Computed values

Calculations on a single H atom inserted into amorphous TaN (averaged over cells) with r²SCAN (remark: not checked against measurements; a learned potential made the glass) yield a zero-point correction to the solution energy at the most stable site (from H2 gas) of 0.09 eV, a zero-point correction to the activation energy of permeation (from H2 gas) of 0.06 eV and a zero-point correction to the activation energy of diffusion of -0.03 eV.

Calculations on an extra H atom in amorphous W2N (mean over cells) with r²SCAN (remark: not checked against measurements; the glass itself settled at a site, which makes this unsure; a learned potential made the glass) yield a zero-point correction to the solution energy at the most stable site (from H2 gas) of 0.11 eV and a zero-point correction to the activation energy of diffusion of -0.06 eV.

With r²SCAN, we obtain for a single H atom inserted into amorphous Mo2C (averaged over cells) (remark: not checked against measurements; a learned potential made the glass) a zero-point correction to the solution energy at the most stable site (from H2 gas) of 0.05 eV, a zero-point correction to the activation energy of permeation (from H2 gas) of 0.08 eV and a zero-point correction to the activation energy of diffusion of 0.03 eV.

Calculations on an extra O atom in amorphous Ru50Ta50 (mean over cells) with r²SCAN (remark: not checked against measurements; a learned potential made the glass) yield a zero-point correction to the solution energy at the most stable site (from triplet O2 gas) of 0.03 eV, a zero-point correction to the activation energy of permeation (from triplet O2 gas) of 0.01 eV and a zero-point correction to the activation energy of diffusion of -0.02 eV.

With r²SCAN, we obtain for an extra H atom in amorphous Cu50Zr50 (mean over cells) (remark: this method missed its lab check on diffusion barriers; a learned potential made the glass) a zero-point correction to the solution energy at the most stable site (from H2 gas) of 0.08 eV, a zero-point correction to the activation energy of permeation (from H2 gas) of 0.04 eV and a zero-point correction to the activation energy of diffusion of -0.04 eV.

With r²SCAN, we obtain for an extra O atom in amorphous Ta50N32O18 (mean over cells) (remark: not checked against measurements; a learned potential made the glass) a zero-point correction to the solution energy at the most stable site (from triplet O2 gas) of 0.04 eV.

Calculations on an extra N atom in amorphous Ti42Si8N50 (mean over cells) with r²SCAN (remark: not checked against measurements; the glass itself settled at a site, which makes this unsure; a most stable site has a host atom moved to another place, and a lower one may have been missed; a learned potential made the glass) yield a zero-point correction to the solution energy at the most stable site (from N2 gas) of 0.02 eV.

Calculations on a single H atom inserted into amorphous WN (averaged over cells) with r²SCAN (remark: not checked against measurements; a learned potential made the glass) yield a zero-point correction to the solution energy at the most stable site (from H2 gas) of 0.18 eV, a zero-point correction to the activation energy of permeation (from H2 gas) of 0.03 eV and a zero-point correction to the activation energy of diffusion of -0.14 eV.

With r²SCAN, we obtain for a single H atom inserted into amorphous Ti42Si8N50 (averaged over cells) (remark: not checked against measurements; the glass itself settled at a site, which makes this unsure; a learned potential made the glass) a zero-point correction to the solution energy at the most stable site (from H2 gas) of 0.06 eV and a zero-point correction to the activation energy of diffusion of -0.05 eV.